We ran r²SCAN on monoclinic Ti3WMo2B4 (Pm, no. 6) and found that its shear modulus is 188 GPa and its Young's modulus is 454 GPa.

When TbBi2O4Br (P4/mmm) is calculated with r²SCAN, the shear modulus is 42 GPa and the Young's modulus is 105 GPa.